DFT results

At the r2SCAN level, Ga3O4 [C2/m] shows a formation energy of -1.96 eV/atom.
According to r2SCAN, HfSnO3 [R-3] has a formation energy of -2.72 eV/atom.
At the r2SCAN level, the manganese chromium sulfide Mn2CrS3 [C2/c] shows a formation energy of -0.99 eV/atom.
According to r2SCAN, the scandium platinum germanide Sc2PtGe [P21/m] has a formation energy of -1.15 eV/atom.
According to r2SCAN, the copper indium gallium sulfide Cu2InGaS4 [I-42m] has a formation energy of -0.68 eV/atom.
At the r2SCAN level, V3BC2 [C2] shows a formation energy of -0.68 eV/atom.
According to r2SCAN+rVV10, LaAgSb2O5 [Pc] has a formation energy of -1.88 eV/atom.
According to r2SCAN, the titanium tungsten nitride Ti3WN6 [C2/m] has a formation energy of -1.14 eV/atom.